Computed values

Within PET-OMat-S (machine-learned potential), CuPt₆Fe [P4/mmm] is found to have a ΔEf of -0.18 eV/atom. AlGaInTe₄ [P4̄] (P-4 order with 67% unlike pairs) was studied in DFT (PBEsol), where its computed bandgap energy equals 0.00 eV.